{"formula": "Pt2Si3 (platinum silicide)", "sg": "#194", "xc": "PET-OMat-S (machine-learned potential)", "volume [Å³/atom]": 16.3}